DFT results

compound; symmetry; case; method; remark; isotropic ²⁹Si hyperfine coupling a [MHz]; axial ²⁹Si hyperfine coupling b (A∥ = a + 2b) [MHz]
diamond cubic Si; Fd-3m; Au on Si's site next to Bi on Si's site, charge +1, spin 3/2, about C3v symmetry, nucleus: Si with 4 Si at 2.34 to 2.36 Å, 3.91 Å from the atom with the most spin, mean of 6 alike; DD-PBE0 on HSE06 geometries; "the ground state is unsure; the isotropic part lacks core polarization"; -2.23; -1.29
4H-silicon carbide; -; Cl atom occupying a C lattice site paired with a vanadium atom occupying a Si lattice site, 4H polytype, charge 0, spin 1, on the quasi-cubic site of C and the quasi-cubic site of Si, about Cs symmetry, nucleus: Si with 4 C at 1.85 to 1.93 Å, 2.7 Å from the atom with the most spin; DD-PBE0 on HSE06 geometries; the isotropic part lacks core polarization; -17.6; -0.70